First-principles data

Q: What does DFT (r2SCAN) give for an O atom (bonded to 2 In and 2 Ga; 2.80 Å from the defect) at interstitial H (charge -1; as a hydroxyl; nearest metals Ga at 2.3 Å, Ga at 2.6 Å, In at 2.9 Å, Ga at 2.9 Å and Zn at 3.0 Å) in amorphous InGaZnO4 generated with a cooling rate of 270 K/ps (remark: such values missed their lab check; a learned potential made the glass; metals trap two of the electrons, and in HSE06 such forms are almost never as stable as charge +1; includes a lasting rearrangement of the glass)?
A: The C_Q(¹⁷O) is 1.98 MHz and the quadrupole asymmetry parameter η is 0.53.